Computed values

## trigonal Mg2Pb4S5Se (P3m1, #156)
PET-OMat-S (machine-learned potential) results
enthalpy of formation: -0.68 eV/atom

## hexagonal hafnium nitride (HfN) (P6_3/mmc, #194)
optB88-vdW results
remark: doubtful: it includes the strain energy of another functional's geometry
enthalpy of formation: -1.93 eV/atom
experimental value: HfN (B1, Fm-3m): formation enthalpy = -88.2 kcal/mol (298 K)

## rhombohedral InGa5AlSb7 (R3m, #160)
r²SCAN results
remark: doubtful: it includes the strain energy of another functional's geometry
enthalpy of formation: -0.22 eV/atom

## orthorhombic InGaNAs (Pmm2, #25)
MACE-MPA-0 (machine-learned potential) results
remark: doubtful: it relaxed to a cell whose proportions differ from the given one's by over 8%
enthalpy of formation: -0.05 eV/atom